Computed values

We ran r2SCAN on Ca2Al5F19 in P-1 and found that its density is 3.23 g/cm³, its energy above competing phases is 26 meV/atom and its cohesive energy is 5.42 eV/atom.
We ran r2SCAN on Mn2NiGa in P4/nmm and found that its energy of formation is -0.24 eV per atom.
When the Fe2O(O2)2 (112) surface in Imm2 is calculated with r²SCAN+U, the surface energy is 0.14 J/m².
When MgCu2Ag in P3 is calculated with r2SCAN, the volume is 14.9 Å³ per atom.
We ran r²SCAN+D4 on the (41-50) facet of S (sulphur) in R-3 and found that its surface energy is 0.12 J/m².
When ZrCoSi in P4/nmm is calculated with r2SCAN (remark: the magnetic order is undecided), the net moment is 0.00 μB per atom.
When Sr2CdO3 in P-3m1 is calculated with HSE06, the computed band gap is 3.69 eV.
We ran r²SCAN+U on Lu2Cu2O5 in Pna21 and found that its energy of formation is -2.53 eV per atom.
When Ba2ScSbO6 in Fm-3m is calculated with diffusion Monte Carlo on cohesion (with LDA's fixed nodes), the cohesive energy by diffusion Monte Carlo is 5.65 eV per atom.
We ran r2SCAN on Na3Os5Pb2 in P-3m1 and found that its density is 10.94 g/cm³, its energy above competing phases is 84 meV/atom, its cohesive energy is 4.99 eV/atom and its states at Fermi level is 0.53 per eV per atom.
When PtAu2O5 in P21/m is calculated with r²SCAN+rVV10, the density is 9.29 g/cm³, the energy above competing phases is 84 meV/atom, the cohesive energy is 3.78 eV/atom and the states at Fermi level is 0.17 per eV per atom.
When the AgHg2InTe4 (110) surface in Pmn21 is calculated with r²SCAN+rVV10, the surface energy is 0.24 J/m².
When Sr3TaO5 in Cm is calculated with r2SCAN (remark: the magnetic order is undecided), the net moment is 0.11 μB per atom.
When BaGe2NbN5 in P212121 is calculated with r2SCAN, the computed least direct gap is 2.80 eV.
When CoNi2Be3 in P63/mmc is calculated with r2SCAN, the volume is 9.0 Å³ per atom.
When Zn3MnFe8S16 in P-421c is calculated with HSE06, the computed band gap is 1.87 eV.
We ran r²SCAN+rVV10 on BaBeSiO4 in P63 and found that its bulk modulus is 114 GPa.
When Ga5C4 in P21/c is calculated with r2SCAN, the volume is 15.5 Å³ per atom.
When the FeBeSi (110) surface in I4mm (ISPIN = 1) is calculated with r2SCAN, the work function is 4.49 eV.
When Ge2TcO6 in Pbcn (pair: Ge Tc) is calculated with PET-OMATPES, in a cluster expansion on structures that the potential relaxed and DFT didn't (remark: not scaled to DFT), the share of antisites at 1000 K by a learned potential's cluster expansion, scaled to DFT is 66.7 % and the ordering energy by a learned potential's cluster expansion, scaled to DFT is 5 meV per atom.
We ran HSE06 on Na2GaNb2N5 in P3m1 and found that its computed band gap is 1.34 eV.
We ran r²SCAN+rVV10 on Cr2Mo2Te5 in P-1 (remark: the magnetic order is undecided) and found that its net moment is 0.80 μB per atom.
We ran r²SCAN+rVV10 on La2Te3 (lanthanum sesquitelluride) in I-42d and found that its volume is 33.8 Å³ per atom.
When Bi2Ge2Se5 in P-3m1 is calculated with r²SCAN+rVV10, the bulk modulus is 31 GPa.